rev-vdW-DF2 gives an interstitial C atom beneath the NbSi2(10-12) surface with Si termination (most stable subsurface site at depths of 2.15 to 4.3 Å, 1.0 C per nm²) a C vib. freq. (fixed host, min. of 3 modes) of 358 1/cm, a middle of the three vibrational frequencies of C (host atoms fixed) of 421 1/cm and a highest of the three vibrational frequencies of C (host atoms fixed) of 526 1/cm.
rev-vdW-DF2 gives C absorbed interstitially just under the (111) surface of Pd (C areal density 1.7 nm⁻², energetically preferred site in the top 2.15 Å of the solid) a C vib. freq. (fixed host, min. of 3 modes) of 485 1/cm, a middle of the three vibrational frequencies of C (host atoms fixed) of 488 1/cm and a highest of the three vibrational frequencies of C (host atoms fixed) of 506 1/cm.